DFT results

N12 run on TaVMoC2 [R3m], (11-20) surface, 7.6 Å film finished: electron work function = 3.61 eV
HISS+SOC run on orthorhombic Pb5S3SeTe [Imm2, #44], (100) slab, 6.4 Å thick (remark: doubtful) finished: electron work function = 4.72 eV
v2-sregTM run on tetragonal PdSn4 [P4/nbm, #125], (101) slab, 8.5 Å thick finished: electron work function = 4.23 eV
PBEsol run on tetragonal BaRhPtIn2 [P4/nmm, #129], (100) slab, 9.3 Å thick finished: electron work function = 3.63 eV
HSE06 run on tetragonal Ba3Mg2 [P4/mmm, #123], (110) slab, 9.1 Å thick finished: electron work function = 2.45 eV
r²SCAN run on monoclinic WPt3Ni [C2/c, #15], (010) slab, 13.7 Å thick finished: electron work function = 5.27 eV
optPBE-vdW run on monoclinic Sr3Au2Ge2 [C2/m, #12], (001) slab, 14.5 Å thick finished: electron work function = 3.15 eV
PBEsol run on trigonal MnNi3Ga2 [P-3m1, #164], (10-10) slab, 7.0 Å thick finished: electron work function = 4.76 eV